TiNbCu2 (P2/m, monoclinic) / PBEsol / density of states N(E) averaged over approximately EF ± 0.2 eV 0.810 states/eV per atom
E-phase TiNiSi, (100)-oriented surface, d_slab = 12.3 Å / PBEsol / density of states N(E) averaged over approximately EF ± 0.2 eV 0.606 states/eV per atom
rutile-type PdF2, (100)-oriented surface, d_slab = 12.0 Å / vdW-DF-cx / density of states N(E) averaged over approximately EF ± 0.2 eV 0.727 states/eV per atom
ZrN (P63/mmc, hexagonal), (10-10)-oriented surface, d_slab = 8.2 Å / r2SCAN / density of states N(E) averaged over approximately EF ± 0.2 eV 0.357 states/eV per atom
Sc2O3, slab model of the (0001) surface, thickness ≈ 7 Å, S substituted for the outermost O / PBEsol / density of states N(E) averaged over approximately EF ± 0.2 eV 0.221 states/eV per atom
β-Hg (I4/mmm), (101) surface, 12.5 Å film / PBEsol / density of states N(E) averaged over approximately EF ± 0.2 eV 0.235 states/eV per atom
FeCoNi, slab model of the (001) surface, film thickness ~12 Å, plane indexed on the ordered lattice, Ru replacing the outermost Fe atoms / PBE / density of states N(E) averaged over approximately EF ± 0.2 eV 1.235 states/eV per atom / electron spin polarization in an energy window around EF -47.03 % / maximum atom-resolved spin moment 2.763 μB
3R-NbS2 / r2SCAN+D3(BJ) / density of states N(E) averaged over approximately EF ± 0.2 eV 0.920 states/eV per atom / ⟨vF⟩ 2.192 10⁵ m/s
Au, slab model of the (110) surface, slab thickness of about 13 Å / LDA / density of states N(E) averaged over approximately EF ± 0.2 eV 0.292 states/eV per atom
Ta4InTe4Se4 (F-43m), (001) surface, 16.5 Å film / PBEsol / density of states N(E) averaged over approximately EF ± 0.2 eV 0.444 states/eV per atom
CoNiSi2 (P21), (100) surface, 13.2 Å film / r2SCAN / density of states N(E) averaged over approximately EF ± 0.2 eV 0.310 states/eV per atom
Nb, slab model of the (111) surface, slab thickness of about 10 Å / PBEsol / density of states N(E) averaged over approximately EF ± 0.2 eV 1.296 states/eV per atom